DFT-r2SCAN gives an Al_{Ni} center (next to 2 Mn, 8 Ni and 2 Pt) in MnFePt2Ni12 (P4/mmm) (1 in 24) a lattice constant a of 5.092 Å, a lattice constant c of 7.139 Å, a mean distance from the doped site to its 12 nearest neighbours of 2.572 Å and a change in volume per atom of 0.725 %.
DFT-r2SCAN predicts that In3AlAs4 (Pm) has a lattice constant a of 8.525 Å, a lattice constant b of 4.258 Å and a lattice constant c of 11.89 Å.
DFT-r2SCAN gives W substituting for Cd in stannite Cu2CdSiTe4 (I-42m) (1 in 4) a lattice constant a of 6.125 Å, a lattice constant c of 11.86 Å, a mean distance from the doped site to its 4 nearest neighbours of 2.627 Å and a change in volume per atom of -0.643 %.
DFT-r2SCAN predicts that a Si_{In} center (site 1 of 7) in In7P2As3Sb2 (Cm) (1 in 21) has a lattice constant a of 7.572 Å, a lattice constant b of 4.374 Å, a lattice constant c of 24.91 Å, a mean distance from the doped site to its 4 nearest neighbours of 2.538 Å and a change in volume per atom of -0.799 %.